DFT results

a (100)-oriented Al2AgTi surface (I-4m2) (film 7.8 angstroms in thickness) was studied in r2SCAN meta-GGA, where its electron work function equals 4.2 eV.
Within r2SCAN meta-GGA, the (001) surface of Mg2Au9 (C2/m) (12.4 Å film) is found to have an electron work function of 4.8 eV.
Within HSE06 hybrid DFT, the (010) surface of Y5ZrSb6 (C2/m) (6.4 Å film) is found to have an electron work function of 3.5 eV.
Within r2SCAN meta-GGA, a (100)-oriented Au3Ti2 surface (P4/nmm) (film 10.1 angstroms in thickness) (remark: doubtful) is found to have an electron work function of 4.1 eV.
a (110)-oriented Pd3Te2 surface (Cmcm) (film 3.7 angstroms in thickness) was studied in DFT (PBEsol), where its electron work function equals 4.6 eV.
A (0001) film of CaY3 (about 11 Å thick ({0001} on the underlying hexagonal axes), with Mg for the outermost Ca) was studied in SG4, where its electron work function equals 3.2 eV.
a (010)-oriented Zn5Pd6Mg surface (Cmmm) (film 18.4 angstroms in thickness) was studied in r2SCAN meta-GGA, where its electron work function equals 4.4 eV.
a (11-20)-oriented CoNbGe surface (P63mc) (film 4.0 angstroms in thickness) was studied in DFT-LDA, where its electron work function equals 4.5 eV.
a (11-20)-oriented double hexagonal close-packed FeH surface (film 6.5 angstroms in thickness) was studied in DFT (PBEsol), where its electron work function equals 4.0 eV.
a (100)-oriented AgKF3 surface (Pnma) (film 6.2 angstroms in thickness) was studied in r2SCAN meta-GGA, where its electron work function equals 6.3 eV.
a (10-10)-oriented CoTi6S2 surface (P-62m) (film 5.8 angstroms in thickness) was studied in vdW-DF-cx, where its electron work function equals 3.3 eV.
A (010) film of AgCaGe2 (thickness ≈ 8 Å, indices referred to the ordered cell, Cu substituted for the outermost Ag) was studied in HISS, where its electron work function equals 4.1 eV.
Within r2SCAN+D3(BJ), a sheet of ReMo2WSe8 (Pm) (number of layers: 1) is found to have an electron work function of 3.9 eV.
a (001)-oriented In8Mg surface (I4/mmm) (film 4.9 angstroms in thickness) was studied in r2SCAN meta-GGA (remark: doubtful), where its electron work function equals 4.3 eV.
A (100) film of YRu2GeSi (about 8 Å thick, with Ni for the outermost Ru) was studied in r2SCAN meta-GGA, where its electron work function equals 4.2 eV.
Within DFT (PBEsol), the (110) surface of Pt5Cu (C2/m) (8.0 Å film) is found to have an electron work function of 5.4 eV.
a (010)-oriented Al3Ag surface (Pmmn) (film 6.0 angstroms in thickness) was studied in mTASK, where its electron work function equals 4.1 eV.
The (10-10) surface of ScZnIn (P-62m) (19.7 Å film) was studied in DFT-LDA, where its electron work function equals 3.7 eV.
a (001)-oriented In2AgAu8 surface (Immm) (film 17.7 angstroms in thickness) was studied in DFT (PBEsol), where its electron work function equals 4.7 eV.
a (110)-oriented Cu2Ag surface (I4/mmm) (film 3.8 angstroms in thickness) was studied in vdW-DF-C09 (remark: doubtful), where its electron work function equals 4.7 eV.
a (100)-oriented La5SiTe4 surface (I4/m) (film 10.0 angstroms in thickness) was studied in r2SCAN meta-GGA, where its electron work function equals 2.7 eV.
Within HSE06 hybrid DFT, a (001) film of Ga5Au2 (thickness ≈ 10 Å, indices referred to the ordered cell, Cu substituted for the outermost Au) is found to have an electron work function of 4.2 eV.
a (110)-oriented Zn4PtY5 surface (P4/mmm) (film 5.0 angstroms in thickness) was studied in HSE06 hybrid DFT, where its electron work function equals 3.3 eV.
Within HISS, a (010)-oriented Co6FeMn5 surface (Cmmm) (film 11.9 angstroms in thickness) is found to have an electron work function of 4.0 eV.